{"compound": "hexagonal RbHf5Ti2N8", "space_group": "#187", "method": "DFT-r2SCAN", "computed energy band gap [eV]": 0.00}